Simulation summary

Within r2SCAN, orthorhombic MgPd$_8$Sn$_2$ [Immm, orthorhombic] is found to have a mean atomic volume of 16.5 A^3/atom.
Within GW (G0W0@r2SCAN), NiMnSc2O6 [P21/c] is found to have a calculated E$_g$^dir of 2.99 eV, a calculated E$_g$^SOC of 2.82 eV, a VBM splitting between the two spin channels of 0.21 eV, an abs(E$_{CBM}$↑ − E$_{CBM}$↓) of 0.05 eV, a quasiparticle residue at the top of the valence band of 0.71 and a Z$_{CBM}$ of 0.71.
Within r2SCAN, monoclinic SrMgCu$_2$H$_6$ [C2/c, monoclinic] is found to have a modulus of the magnesium nuclear quadrupole coupling e²Qq/h of 7.44 MHz, a highest NQR transition frequency for Mg of 2.17 MHz, a principal EFG component V$_{zz}$ at the Cu site of 2.64 ×10²¹ V/m², a quadrupole asymmetry parameter for copper of 0.69, a modulus of the copper nuclear quadrupole coupling e²Qq/h of 14.1 MHz and a highest NQR transition frequency for Cu of 7.57 MHz.
La2CoGa4Sn2 [I4/mmm] was studied in r2SCAN, where its 5p-projected local density of states at the Fermi level per eV per tin atom equals 0.20.